Simulation summary

With r²SCAN-D4//ωB97X-D3(BJ), we obtain for the gas-phase ion-pair formation e⁻ + SeO2Br → SeO2⁺ + Br⁻ + e⁻ (remark: not checked against measurements) a thermochemical threshold Eth(0 K) of 8.70 eV.

Calculations on the gas-phase ion-pair formation e⁻ + TaCl4(NHMe) → TaCl4⁻ + NHMe⁺ (rearranged) + e⁻ with ωB97M-V//ωB97X-D3(BJ) (remark: not checked against measurements; a ground state's spin is unsure) yield a thermochemical threshold Eth(0 K) of 7.38 eV.

With ωB97M-V//ωB97X-D3(BJ), we obtain for the electron-induced heterolysis InF(OH) → InF⁺ + OH⁻ in the gas phase (remark: not checked against measurements) a thermochemical threshold Eth(0 K) of 9.78 eV.

Calculations on the gas-phase dissociative ionization e⁻ + ZrCl(OH)2 → ZrCl(OH)⁺ + OH + 2 e⁻ with B2GP-PLYP-D3(BJ)//ωB97X-D3(BJ) (remark: not checked against measurements) yield a thermochemical threshold Eth(0 K) of 12.42 eV.

Calculations on BH2⁻ formation from gaseous BH2(PH3) by electron-induced dipolar dissociation with loss of PH3⁺ with ωB97M-V//ωB97X-D3(BJ) (remark: not checked against measurements; a ground state's spin is unsure) yield a thermochemical threshold Eth(0 K) of 11.06 eV.

Calculations on H atom elimination from AlH2(NiPr2) upon gas-phase electron capture to leave the AlH(NiPr2)⁻ anion with PBE0-D3(BJ)//ωB97X-D3(BJ) (remark: not checked against measurements) yield a thermochemical threshold Eth(0 K) of 2.38 eV.

Calculations on the gas-phase dissociative electron attachment e⁻ + PhOMe → C7H7O⁻ (SMILES [CH2]Oc1ccccc1) + H (parent molecule: anisole) with CCSD(T)//ωB97X-D3(BJ) (remark: not checked against measurements) yield a thermochemical threshold Eth(0 K) of 3.58 eV.

With B2GP-PLYP-D3(BJ)//ωB97X-D3(BJ), we obtain for the gas-phase ion-pair formation e⁻ + MoO2Cl(NEt2) → MoO2(NEt2)⁺ + Cl⁻ + e⁻ (remark: not checked against measurements) a thermochemical threshold Eth(0 K) of 8.50 eV.

Calculations on dissociative electron ionisation of an isolated PHBr2 molecule giving neutral PHBr, Br⁺ and 2 outgoing electrons with PBE0-D3(BJ)//ωB97X-D3(BJ) (remark: not checked against measurements) yield a thermochemical threshold Eth(0 K) of 14.43 eV.

Calculations on the gas-phase dissociative electron attachment e⁻ + AlF3(SMe2) → AlF2(SMe2)⁻ (as loosely held pieces) + F with CCSD(T)//ωB97X-D3(BJ) (remark: not checked against measurements) yield a thermochemical threshold Eth(0 K) of 5.62 eV.

With CCSD(T)//ωB97X-D3(BJ), we obtain for the gas-phase dissociative ionization e⁻ + GeH3(SiMe3) → GeH3 + SiMe3⁺ + 2 e⁻ (remark: not checked against measurements) a thermochemical threshold Eth(0 K) of 9.52 eV.

Calculations on the gas-phase dissociative ionization e⁻ + GeBr3 → GeBr2 + Br⁺ + 2 e⁻ with PBE0-D3(BJ)//ωB97X-D3(BJ) (remark: not checked against measurements) yield a thermochemical threshold Eth(0 K) of 13.36 eV.